First-principles data

crystal	space group	functional	real part of the dielectric function at 633 nm	dielectric loss factor ε″ at 633 nm wavelength
VTiB4	Immm, orthorhombic	r²SCAN	-0.06	23
Nb2Si	Pnma, orthorhombic	r²SCAN	3.4	27
In3Pd2RhY3	P-62m, hexagonal	r²SCAN	0.29	13
Ag6MgY2	C2/m, monoclinic	r²SCAN	-1.1	12
Zn7Ir5Ca	Imm2, orthorhombic	r²SCAN	-2.8	20
InIrRhTi	I-4m2, tetragonal	r²SCAN	14	28
ZnAuRhNb	P4mm, tetragonal	r²SCAN	-6.3	24
Sn3Ir4MgLa2	P-4m2, tetragonal	r²SCAN	6.1	19
Hf3Ni2Au3	P-62m	r²SCAN	-0.25	13
La6CSe5	C2/m, monoclinic	r²SCAN+rVV10	2.2	3.2
Ca2Au9Ga3	C222	r²SCAN	-15	16
V4Cu3S8	Cm, monoclinic	r²SCAN	9.7	8.7
monoclinic Nb6C5	-	r²SCAN	-2.6	27
Ca3Ni3Ga	Cmcm	r²SCAN	-5.0	14
Y6Cu2Ag	Immm	r²SCAN	-6.4	16
NiCoHfMg	F-43m, cubic	r²SCAN	-0.83	20
SrInBi4	Cmcm	r²SCAN+rVV10	-16	19
La2Pt3AuSb4	P-4m2	r²SCAN	3.1	19
Sn2Ir2Ba2B	C2/m, monoclinic	r²SCAN	4.9	9.6
ordered Pt2Ge0.5Si0.5	P4/mmm, tetragonal	r²SCAN	-6.2	17
ScAg2Zn6	Immm	r²SCAN	-10	22
Cu2La2GeSi	P-6m2, hexagonal	r²SCAN	2.8	14
Sc3Rh4Bi	R-3m	r²SCAN	5.8	15
BiPt2Sc2	P4/mbm, tetragonal	r²SCAN	-6.5	20
RuIrCu	P4/nmm	r²SCAN	-17	42
IrRh4Ta5	P4/mmm, tetragonal	r²SCAN	9.0	23
Zr4SiC2Sb	P-6m2	r²SCAN	0.16	16
Ga3Ru2Y	Cmcm, orthorhombic	r²SCAN	-6.4	17
NiFe2Ta	P4/mmm, tetragonal	r²SCAN	12	28
Sn3AuSr2	Cm, monoclinic	r²SCAN	2.1	20
BaMg2Ni	Cmcm	r²SCAN	-5.2	15
Ag4Y3Sr	P4/mmm, tetragonal	r²SCAN	-2.5	5.2